Calculated properties

* a-TiO2 slab with 4.1 surface OH per nm², MoO2Cl2 adsorbed on a full inhibitor layer of trimethoxy(propyl)silane (bound by Si(nPr)(OMe)3 + H* → SiC5H13O2* + CH4O; 2.0 per nm²), supercell area of 1.46 nm²: ωB97M-V//r2SCAN+rVV10 (remark: not checked against measurements; one patch of a glass that a learned potential made) molecular E_ads, negative for exothermic adsorption -1.37 eV
* one Rh atom on free-standing graphene with a six-atom hole (one ring) whose 6 rim atoms each carry one F, where it lands: r2SCAN+rVV10 Rh Bader charge 0.36 e, Hirshfeld-partitioned spin magnetization on Rh 0.88 Bohr magnetons, total spin magnetic moment 1 Bohr magnetons, minimum Rh–C separation 1.99 Å
* (2×1)-reconstructed Si(100) surface with each dimer atom capped by one H, Nb atom (bonded to H and 5 Cl) of intact adsorbed NbCl5, adsorbed at an areal density of 0.85/nm²: r2SCAN ΔSCF on r2SCAN+rVV10 geometries (remark: not checked against measurements; less sure, as electrons probably drifted into a level that the hole pulls down; less sure for a transition metal in a compound) niobium 3d5/2 core-electron binding energy shift (ΔCEBE) from Nb bonded to 5 Cl in gaseous NbCl5 -2.34 eV, final-state contribution to the Nb 3d5/2 core-level shift relative to Nb bonded to 5 Cl in gas-phase NbCl5 -1.84 eV
* amorphous In-Ga oxide (In:Ga = 3:1), O atom (bonded to 3 In and 1 Ga; 2.60 Å from the defect) at an O vacancy holding two H (charge +2; as one H on metal and a hydroxyl; the missing O was bonded to 3 In; nearest metals In at 1.8 Å, In at 2.2 Å, In at 2.3 Å, In at 3.7 Å and In at 3.7 Å): r²SCAN (remark: not checked against measurements; a learned potential made the glass; without the cell's charged background, about 0.2 eV higher per unit of positive charge; with the core hole its sign may differ) O 1s binding energy shift in the initial-state approximation, relative to the O mean in the pristine film 0.20 eV, change in the atom's initial-state O 1s binding energy on introducing the defect 0.14 eV